Simulation summary

When the band of the umbrella of CH3 bonded to C (2 modes per cell) at the reacting site after the step O-H* + Hf(MeCp)2Me(OMe) → O-Hf(MeCp)2Me* + MeOH on α-cristobalite SiO2(101) slab bearing 4.9 single silanols (≡Si-OH) per square nanometer of surface (slab model with a cell area of 1.6 nm²) is calculated with rev-vdW-DF2 (remark: such values missed their lab check in r2SCAN+rVV10; the product may have lower forms), the harmonic wavenumber (intensity-weighted mean) is 1367 cm-1.